r²SCAN molecular dynamics run on bare Si0.5Ge0.5(100), with buckled dimers (p(2×2)), one impact of a neutral 50 eV Ar atom, incident at 30° from the normal, on a line that passes 1.60 Å from Ge 1.5 Å below the top and 0.75 Å from Ge 2.9 Å below the top, slab at 0 K, depths below the host's highest atom, negative above it (remark: one trajectory, not a mean) finished: E_kin,slab(t = 0.8 fs) = 0.00 eV, E_kin,slab(t = 5 fs) = 0.00 eV, E_kin,slab(t = 9.2 fs) = 0.00 eV, E_kin,slab(t = 13.4 fs) = 0.00 eV, E_kin,slab(t = 17.7 fs) = 0.03 eV, E_kin,slab(t = 22 fs) = 0.21 eV
r²SCAN on r²SCAN+rVV10 geometries run on free-standing (101) slab of tetragonal (P42/nmc) HfO2 with 5 cation layers, indices for (a, b, c) = (3.6, 3.6, 5.2) Å, 1 HF(ads) per 45 Å² on each side (remark: not checked against measurements; the bare film is only metastable) finished: integral adsorption energy per HF, starting from the uncovered film (negative for exothermic uptake) = -2.397 eV
LAK on r²SCAN geometries run on MgZnO2 (Pmc21) with Mo on 6.25% of the Mg sites (1.3×10²¹ cm⁻³), ordered alloy, periodic array of neutral dopants, at the undoped r2SCAN lattice, site symmetry 1, no spin-orbit coupling (remark: not checked against measurements; another form is close in energy, and other methods may prefer it) finished: Fermi level relative to the conduction band minimum = 0.957 eV
rev-vdW-DF2 run on single Hf_Ti substitution 4.2 Å below the (100) surface of TiN (remark: this method missed its lab check on pure metals) finished: substitutional energy of Hf at the Ti site (μ_Hf and μ_Ti from the pure solids) = 0.26 eV
HSE06 (partly with r²SCAN force constants) + T-matrix run on 3C-SiC in F-43m, Nb on C's site, charge +1, Nb relaxed off the site (remark: not checked against measurements; the defect's scattering is probably a little low; a charged defect's resonance can depend on the cell's size; from a small supercell, whose images affect the defect strongly) finished: lowest resonant phonon-scattering frequency, sharp or broad, from the scattering phase shifts = 4.2 THz
LAK on r²SCAN geometries run on InSb (F-43m) with Ge on 3.12% of the Sb sites (4.5×10²⁰ cm⁻³), periodic array of neutral dopants, at the undoped r2SCAN+rVV10 lattice, no spin-orbit coupling (remark: the same calculation in HSE06 missed its lab check) finished: rigid-band blue shift of the absorption edge of the undoped host at the same hole density = 0.399 eV, plasma effective mass of holes (undoped host, rigid bands, same carrier density) = 0.380 m_e, unscreened plasma energy of the undoped host in the rigid-band approximation at the same hole concentration = 1.28 eV
DD-PBE0 on HSE06 geometries run on α-Al2O3, Ca(Al)–Ge(Al) center, charge +1, spin 1/2, about C1 symmetry, nucleus: Al with 6 O at 1.84 to 1.98 Å, 1.87 Å from the atom with the most spin finished: ²⁷Al C_Q = -1.22 MHz, spin density integrated over the atom's Voronoi cell = -0.005 electrons
HISS run on N on O's site with added H near the interface of amorphous Al2O3 on ZnO(11-20), located in ZnO, interface 1 at a distance of 2.3 Å (remark: one site in one model; not checked against measurements) finished: passivation reaction energy relative to H2 molecules, with the Fermi level at ZnO midgap (negative if exothermic) = -1.69 eV
r²SCAN run on rutile GeO2 in P42/mnm, Cr(Ge) defect, charge-state-specific ground-state geometry (remark: not checked against measurements) finished: relaxation volume for q = +1, E_F at the VBM = 0.0 Å3, relaxation volume (charge state +1, electron reservoir at the CBM) = 8.3 Å3
HSE06 on r²SCAN geometries run on amorphous oxide of Ga and Zn in the atomic ratio 1:1, Ga atom (neighbours O at 1.82, 1.85 and 1.94 Å; H at 1.63 Å; nearest metal Ga at 2.92 Å; 1.63 Å from the defect) at an O vacancy holding two H (charge 0; as two H on metals; the missing O was bonded to 2 Ga and 1 Zn; nearest metals Ga at 1.8 Å, Zn at 2.0 Å, Zn at 3.0 Å, Zn at 3.1 Å and Ga at 3.2 Å) (remark: such values missed their lab check; a learned potential made the glass; includes a lasting rearrangement of the glass) finished: ⁷¹Ga quadrupole coupling C_Q (eQV_zz/h) = 15.6 MHz, asymmetry parameter η of the electric field gradient tensor = 0.49
PBEsol on HSE06 geometries run on MgO in Fm-3m, Sc on Mg's site next to Sc on Mg's site, charge 0, spin 1, about D2h symmetry, nucleus: O with 6 Mg at 2.08 to 2.11 Å, 4.67 Å from the atom with the most spin, mean of 4 alike finished: ¹⁷O isotropic hyperfine coupling constant = -1.44 MHz, electron–nuclear dipolar coupling constant T for ¹⁷O (A∥ = A_iso + 2T) = -0.12 MHz, ¹⁷O quadrupolar coupling constant C_Q = 0.15 MHz, spin density integrated over the atom's Voronoi cell = 0.001 electrons
PBEsol ΔSCF on r²SCAN+rVV10 geometries run on hydroxylated wurtzite ZnO(0001), with 5.6 bridging OH per nm², surface Zn atom (bonded to 3 O, and to N of the adsorbate; 1.2 Å below the adsorbate-free surface's top heavy atom) beside the adsorbed product of the step O-Ga(NMe2)2* + H2O → O-Ga(NMe2)(OH)* + HNMe2 (earlier: Ga(NMe2)3 monomer binds at O-H and loses NMe2 as HNMe2), coverage 0.92 per nm² (remark: its lab check passed, but had no case like this; the slab has an unscreened polarization field; the slab's own field lowers the top's lines by roughly 0.2 eV against the substrate's; its calibration, in a metal, may not carry over; the product may have lower forms) finished: Zn 2p3/2 binding energy (referenced to the vacuum level of the adsorbate-free surface, calibrated to one measured line) = 1024.26 eV
r²SCAN+rVV10 run on β-Si3N4(0001) with 6.0 × 10^14 cm⁻² NH2 and 6.0 × 10^14 cm⁻² NH, etch step (*N)2(*NH)SiF + HF(g) + NH3(g) → (*N)(*NH)SiF2 + *NH + NH3(g) (HF breaking the Si-N back bond (to *N), with NH3 as the proton's relay), 1.50 nm² supercell (remark: a proton is already shared or passed in the adsorbed state) finished: ΔZPE for co-adsorbing both reactant molecules prior to reaction = 0.16 eV
HSE06+rVV10 on r²SCAN+rVV10 geometries run on one Bi atom on a free-standing 1H-MoTe2 sheet with an O impurity on one Te site of the upper surface (remark: not checked against measurements; assumes that the spin changes freely) finished: permeation barrier through the sheet from the upper side, relative to the adsorption site where the atom lands = 2.68 eV, E_b(bottom→top) through the sheet, referenced to the landing site = 2.46 eV
PBEsol ΔSCF on r²SCAN+rVV10 geometries run on OH- and H-passivated Ge(100)-2×1 (one of each per dimer, OH lining one side of the row and H the other), C atom (in C8H24N4Ta; bonded to 3 H and N; one of 8 alike) of the adsorbed product of the step O-H* + Ta(NMe2)5 → O-Ta(NMe2)4* + HNMe2, 0.78 nm⁻² coverage (remark: not checked against measurements; the product may have lower forms) finished: C 1s CLS relative to the C bound to 3 H and N in gas-phase PDMAT = -0.49 eV
HISS run on O interstitial near the o-Hf0.5Zr0.5O2(100)/a-Al2O3 interface, 2.4 Å from interface 1 in a-Al2O3, bonded to 4 Al for q = 0 and to 3 Al for q = -2 (remark: one site in one model; shallow levels aren't counted) finished: equilibrium defect charge state for E_F at the orthorhombic Hf0.5Zr0.5O2 VBM = 0.00 e, lowest-energy charge state with the Fermi level at the conduction-band minimum of orthorhombic Hf0.5Zr0.5O2 = -2 e
r²SCAN+rVV10 on r²SCAN geometries run on clean (110) surface of tungsten, one impact of a neutral 50 eV Ar atom, θ_i = 55° from the normal, impact parameters b_1 = 1.28 Å and b_2 = 1.59 Å (both top-layer W), T_s = 0 K, at F_max on the projectile (remark: not checked against measurements; one trajectory, not a mean) finished: E_pot − E_pot(slab at rest, projectile at ∞) = 13.58 eV
rev-vdW-DF2 run on Rh(C2H4)2(acetylacetonate) adsorbed on the Rh(211) surface pre-covered by 4.5 Si atoms per nm², 1.78 nm² cell, acac: acetylacetonate (remark: this method missed its lab check on clean surfaces; it binds differently on the clean surface) finished: change in adsorbate binding energy from the clean surface (positive = weakened, negative = strengthened) = -0.16 eV
r²SCAN+rVV10 with HSE06 band edges + a hydrogenic model with r²SCAN's band mass run on rhombohedral Bi2Te3 in R-3m, Na on Bi's site (remark: spin-orbit coupling matters here, and is left out; this method missed its lab check) finished: ε(-/0) − E_v = 0.00 eV, E_c − ε(-/0) = 0.84 eV, ε(2-/-) − E_v = 0.00 eV, E_c − ε(2-/-) = 0.84 eV
LAK on r²SCAN geometries run on InAlP2 (P-4m2) with Mg on 3.12% of the In sites (3.4×10²⁰ cm⁻³), ordered alloy, periodic array of neutral dopants, at the undoped r2SCAN lattice, no spin-orbit coupling (remark: not checked against measurements) finished: Fermi energy measured down from the top of the valence band in the dopant-free host with as many holes and a uniform neutralizing background = 0.141 eV
HSE run on low quartz (SiO2), P(Si)–S(O) center, charge-state-specific ground-state geometry (remark: not checked against measurements) finished: relaxation volume for q = -1, E_F at the VBM = 34.5 Å3, relaxation volume (charge state -1, electron reservoir at the CBM) = 17.7 Å3, linear strain dependence of the formation energy under in-plane biaxial tension on (001), defect charge -1, Fermi level pinned at the valence band edge = -104 meV/%, rate of change of the formation energy with uniaxial-stress tensile strain along [100], q = -1, Fermi energy at the valence band edge, lowest value over orientations = -74 meV/%, strain coefficient of the formation energy (tension positive) for uniaxial loading along [100] with free lateral relaxation, most positive over orientations, charge -1, Fermi level at E_V = -31 meV/%
RPBE//rev-vdW-DF2 run on Al(C2H5)3 adsorbed on Al-terminated θ-CuAl2(001) precovered with 1.1 iPr-amd per nm², 1.83 nm² cell, iPr-amd: N,N'-diisopropylacetamidinate (remark: the same calculation in rev-vdW-DF2 missed its lab check on clean surfaces; the surface itself rearranges; the layer rearranges into a higher form than its reference, and a lower one may exist; the clean surface's cell may differ in width) finished: change in adsorbate binding energy from the clean surface (positive = weakened, negative = strengthened) = 0.74 eV
DD-PBE0 on r²SCAN geometries run on an extra Ca atom in amorphous Zn2SiO4, charge +2, Fermi level at mid-gap, mean over cells' lowest sites (remark: not checked against measurements; a learned potential made the glass) finished: solution energy relative to an isolated Ca atom = -7.73 eV
HISS run on an As vacancy with added H near the interface of Al2O3 on cation-terminated In0.5Ga0.5As(001), 2.0 Å into the In0.5Ga0.5As from interface 1, the upper cation-terminated (001) face of In0.5Ga0.5As against Al2O3 (remark: one site in one model; includes a wider rearrangement of the stack; the passivant doesn't stay bonded at the defect; its depth differs with its charge; not checked against measurements) finished: E_b(H) at constant q = +1 (vs. free H atom, E_b > 0 means bound) = 1.72 eV, energy released on binding a free H atom when E_F lies at the top of the In0.5Ga0.5As valence band = 2.46 eV